DFT results

Calculations on TaPd8 (I4/mmm) with r2SCAN yield a density of states at the Fermi level of 0.62 per eV per atom.
Calculations on La6Ga2NF (Fm-3m) with r2SCAN+rVV10 yield an imaginary part of the interband dielectric function at 3 eV of 6.5 and an imaginary part of the interband dielectric function at 5 eV of 7.8.